Simulation summary

Formula  Space group  Functional  Result
Y3SI7  P3m1  r²SCAN+rVV10  formation energy relative to the convex hull 28 meV per atom; energy of cohesion 4.11 eV atom⁻¹; density ρ 4.57 g/cc; DFT+SOC formation energy -1.704 eV atom⁻¹
CrCu₃Pt₁₂  P4/mmm  DFT-r2SCAN  EFG tensor eigenvalue Vzz for Cr 1.42 ×10²¹ V/m²; asymmetry parameter η of the Cr EFG tensor 0.00; magnitude of CQ(Cr) 5.15 MHz; max. NQR freq. (Cr) 2.58 MHz
AsNaO₅V  P2₁/c  r²SCAN+U  electron effective mass along the c axis 1.3 m_0
BeMgP₄Sn₂  I-4  DFT-r2SCAN  valence-band hole effective mass within the ab plane 0.46 m_0; mh* (∥ c) 0.56 m_0
Y3CoIn3Ge2  P-62m  DFT-r2SCAN  K0 81 GPa
CaLa₂Te₃  Immm  r²SCAN+rVV10  mean ε2 over 800–2500 nm (interband only, no Drude term) 7.7
BaH₄Pt  Immm  DFT-r2SCAN  Pt–H nearest-neighbor distance 1.64 angstrom; Ba–H nearest-neighbor distance 2.83 angstrom
Ti2Pt3Cu3  R32  DFT-r2SCAN  absorption cross section per particle volume (C_abs/V) for a small sphere immersed in water, 400 to 700 nm 9.6 μm²/μm³; absorption cross section per particle volume (C_abs/V) for a small sphere immersed in water, 700 to 1350 nm 3.6 μm²/μm³
Nb₂P₂V₃  C2/m  DFT-r2SCAN  R(450 nm) 52 %; R(550 nm) 53 %; R(633 nm) 57 %; R(650 nm) 58 %
Mn₃Rh₄Sn  I4/mmm  DFT-r2SCAN  wavelength of the dip in reflectivity 420 nm; reflectivity at the dip wavelength 40 %
LaFeZn11  C2/m  DFT-r2SCAN  average volume per atom 15.6 Å3/atom
Al₉Pd₂Sr₃  Immm  DFT-r2SCAN  EFG tensor eigenvalue Vzz for Pd 4.33 ×10²¹ V/m²; asymmetry parameter η of the Pd EFG tensor 0.44; magnitude of CQ(Pd) 69.1 MHz; max. NQR freq. (Pd) 20.0 MHz
Mo₅O₁₆Pa  P2  r²SCAN+U  Mo–O nearest-neighbor distance 1.69 angstrom; Pa–O nearest-neighbor distance 2.08 angstrom
Ni₇Si₈  P2/m  DFT-r2SCAN  elastic stiffness constant C44 82.7 GPa; elastic stiffness constant C55 74.4 GPa; elastic stiffness constant C66 99.6 GPa; elastic stiffness constant C15 12.1 GPa; elastic stiffness constant C25 -1.3 GPa; elastic stiffness constant C35 19.6 GPa
C₁₂H₁₈NiO₄  P-1  r²SCAN+rVV10  bandgap pressure coefficient αP -37.5 meV/GPa; computed slope of Eg versus the natural logarithm of volume 0.44 eV; computed derivative of the smallest direct gap with respect to ln V 0.39 eV; bulk modulus 11.6 GPa
FK₂O₃P  Pnma  DFT-r2SCAN  ΔHf -2.61 eV atom⁻¹